Simulation summary

gaseous In(OSiH3)⁻ (doublet, anion of: (siloxo)indium) was studied in ωB97X-D3(BJ), where its zero-point energy equals 0.761 eV, its lowest harmonic wavenumber equals 54 cm-1 and its highest harmonic wavenumber equals 2152 cm-1.

gaseous AlH2(SH) (name: dihydrido(sulfanyl)aluminium) was studied in ωB97X-D3(BJ), where its zero-point energy equals 0.627 eV, its lowest harmonic wavenumber equals 373 cm-1 and its highest harmonic wavenumber equals 2752 cm-1.

Within ωB97X-D3(BJ), gaseous GeBrI2 (name: bromodiiodogermyl radical) is found to have a zero-point energy of 0.066 eV.

gaseous Mo(CO)(N2)⁺ (sextet, cation of: carbonyl(dinitrogen)molybdenum) was studied in ωB97X-D3(BJ), where its zero-point energy equals 0.400 eV, its lowest harmonic wavenumber equals 44 cm-1 and its highest harmonic wavenumber equals 2489 cm-1.

gaseous Sb(OMe)3⁻ (doublet, anion of: trimethoxoantimony) was studied in ωB97X-D3(BJ), where its zero-point energy equals 3.328 eV.

gaseous InMeBr2⁺ (doublet, cation of: dibromo(methyl)indium) was studied in ωB97X-D3(BJ), where its zero-point energy equals 1.027 eV, its lowest harmonic wavenumber equals 24 cm-1 and its highest harmonic wavenumber equals 3211 cm-1.

Within ωB97X-D3(BJ), gaseous InCl2(OPh) (name: dichloro(phenoxo)indium) is found to have a zero-point energy of 2.653 eV.

gaseous MnCl2⁺ (quintet, cation of: manganese dichloride) was studied in ωB97X-D3(BJ), where its zero-point energy equals 0.062 eV.

gaseous YH3⁻ (doublet, anion of: yttrium trihydride) was studied in ωB97X-D3(BJ), where its zero-point energy equals 0.322 eV.

Within ωB97X-D3(BJ), gaseous BrF3⁻ (doublet, anion of: bromine trifluoride) is found to have a zero-point energy of 0.114 eV.

Within ωB97X-D3(BJ), gaseous NbFCl2⁺ (doublet, cation of: dichlorofluoroniobium) is found to have a zero-point energy of 0.132 eV.

gaseous SnMe2F⁺ (singlet, cation of: fluorodimethyltin) was studied in ωB97X-D3(BJ), where its zero-point energy equals 2.035 eV.

gaseous HtBu-amd (name: N,N'-di-tert-butylacetamidine) was studied in ωB97X-D3(BJ), where its zero-point energy equals 8.491 eV.

gaseous HfH2F2 (name: difluorodihydridohafnium) was studied in ωB97X-D3(BJ), where its zero-point energy equals 0.436 eV, its lowest harmonic wavenumber equals 158 cm-1 and its highest harmonic wavenumber equals 1784 cm-1.

Within ωB97X-D3(BJ), gaseous HfHF⁺ (doublet, cation of: fluorohydridohafnium) is found to have a zero-point energy of 0.195 eV.

gaseous Ru(tBu-dad)⁻ (doublet, anion of: (1,4-di-tert-butyl-1,4-diazabutadiene)ruthenium) was studied in ωB97X-D3(BJ), where its zero-point energy equals 7.764 eV.

Within ωB97X-D3(BJ), gaseous GaF2Cl⁻ (doublet, anion of: chlorodifluorogallium) is found to have a zero-point energy of 0.121 eV.

Within ωB97X-D3(BJ), gaseous SiH(NMe2)2 (name: bis(dimethylamido)hydridosilicon) is found to have a zero-point energy of 4.742 eV.

gaseous Pt(cod)⁻ (doublet, anion of: (1,5-cyclooctadiene)platinum) was studied in ωB97X-D3(BJ), where its zero-point energy equals 4.947 eV.

gaseous RuCp(SiH3)(CO)⁺ (doublet, cation of: carbonyl(cyclopentadienyl)(silyl)ruthenium) was studied in ωB97X-D3(BJ), where its zero-point energy equals 3.267 eV.

gaseous SiF4(PMe3)⁺ (doublet, in loosely held pieces, cation of: tetrafluoro(trimethylphosphine)silicon) was studied in ωB97X-D3(BJ), where its zero-point energy equals 3.440 eV.

Within ωB97X-D3(BJ), gaseous InHMe (name: hydrido(methyl)indium) is found to have a zero-point energy of 1.080 eV, a lowest harmonic wavenumber of 69 cm-1 and a highest harmonic wavenumber of 3176 cm-1.

gaseous AlMe(iBu)⁺ (singlet, cation of: isobutyl(methyl)aluminium) was studied in ωB97X-D3(BJ), where its zero-point energy equals 4.285 eV.

gaseous AsH2(OtBu)⁻ (doublet, anion of: (tert-butoxy)arsine) was studied in ωB97X-D3(BJ) (remark: the ion is at best metastable), where its zero-point energy equals 3.748 eV.

Within ωB97X-D3(BJ), gaseous Fe(dmbd) (name: (2,3-dimethylbutadiene)iron) is found to have a zero-point energy of 3.853 eV.

Within ωB97X-D3(BJ), gaseous SiMe3Et⁺ (doublet, cation of: ethyltrimethylsilane) is found to have a zero-point energy of 4.744 eV.

gaseous SiF2(SMe) (name: difluoro(methanethiolato)silicon) was studied in ωB97X-D3(BJ), where its zero-point energy equals 1.238 eV, its lowest harmonic wavenumber equals 52 cm-1 and its highest harmonic wavenumber equals 3187 cm-1.

gaseous SnHEt⁺ (doublet, cation of: ethylhydridotin) was studied in ωB97X-D3(BJ), where its zero-point energy equals 1.898 eV.

gaseous BiO (name: bismuth monoxide) was studied in ωB97X-D3(BJ), where its zero-point energy equals 0.052 eV and its harmonic wavenumber equals 832 cm-1.

Within ωB97X-D3(BJ), gaseous BHCl⁻ (singlet, anion of: chlorohydridoboron) is found to have a zero-point energy of 0.233 eV.

Within ωB97X-D3(BJ), gaseous TaOCl2 (name: dichlorooxotantalum) is found to have a zero-point energy of 0.138 eV.

Within ωB97X-D3(BJ), gaseous Ir(CO)3⁺ (singlet, cation of: tricarbonyliridium) is found to have a zero-point energy of 0.695 eV, a lowest harmonic wavenumber of 60 cm-1 and a highest harmonic wavenumber of 2334 cm-1.